Calculated properties

## CSi3 in #160, indium incorporated on the silicon sublattice (next to 3 C), 1/21 substitution
GFN1-xTB (tight binding) results
DOS near E_F (about ±0.4 eV): 0.132 states/eV per atom

## Ga2Al2N3As in P3m1
r²SCAN results
DOS near E_F (about ±0.4 eV): 0.110 states/eV per atom

## NbMo3S7Se in #156
GFN1-xTB (tight binding) results
remark: doubtful: it relaxed to a cell whose proportions differ from the given one's by over 8%
DOS near E_F (about ±0.4 eV): 0.257 states/eV per atom

## Nb4SeSTe6, freestanding sheet
GGA-PBEsol results
DOS near E_F (about ±0.4 eV): 0.734 states/eV per atom
E_mix (reference: Nb2SeTe3 and Nb2STe3 sheets of the same type): -0.124 meV atom⁻¹